Simulation summary

a-Si3N4 with an areal density of 4.3 per nm² for NH2 and 4.3 per nm² for NH, reaction N-H* + MoCl5 → N-MoCl4* + HCl at a full inhibitor layer of 2,2,6,6-tetramethyl-3,5-heptanedione (enol) (bound by Hthd + NH2* → C11H19O2* + NH3; 1.7 per nm²), at a gas pressure of 10 Pa, in a 1.16 nm² simulation cell; transition-state theory on HSE06-D3(BJ)//r²SCAN+rVV10 (remark: not checked against measurements; a higher saddle may lie on the way; from a constrained structure, not a true saddle; its edge-sharing tetrahedra may be unusually reactive; one patch of a glass that a learned potential made; the slab has a lower form; with estimated vibrations); log10 γ (γ = reaction probability per collision) at 400 °C -13.3
pristine p(2×2)-reconstructed Si(100) with buckled dimers, C atom (bonded to 3 H and B; one of 3 alike) of intact adsorbed BMe3, surface coverage 0.85 nm⁻²; PBEsol ΔSCF on r²SCAN+rVV10 geometries (remark: its lab check passed, but had no case like this; at best metastable, as a reacted form is lower); carbon 1s ionisation energy referred to the adsorbate-free surface's vacuum level after calibration against a single measured line 287.68 eV
amorphous In-Ga-Zn oxide (In:Ga:Zn = 2:1:1), O atom (bonded to 2 In and 2 Zn; to 2 In and 1 Zn without the defect; 3.42 Å from the defect) at interstitial H (charge +1; as a hydroxyl; nearest metals Zn at 2.3 Å, Ga at 2.4 Å, Zn at 2.9 Å, Zn at 3.0 Å and In at 3.0 Å); r²SCAN (remark: such values missed their lab check; a learned potential made the glass; the structure isn't a minimum in HSE06); C_Q (e²qQ/h) of ¹⁷O -1.72 MHz; asymmetry parameter of the nuclear quadrupole interaction 0.72
S vacancy near the interface between amorphous HfO2 and monolayer MoS2, HfO2 on top, z = 1.5 Å into the ML MoS2 from interface 2, site with 3 Mo nearest neighbours; HSE06+D3(BJ) (remark: one site in one model; a broken-symmetry spin state; this method missed its lab check); vertical level above valence band of monolayer MoS2 (charge -1 to -2) 2.21 eV; structural relaxation energy after vertical charging, q = -1 to q = -2 0.22 eV; vertical level above valence band of monolayer MoS2 (charge -2 to -1) 1.82 eV; structural relaxation energy after vertical charging, q = -2 to q = -1 0.17 eV; configuration-coordinate difference ΔQ between the -1 and -2 charge states 5.3 amu^½ Å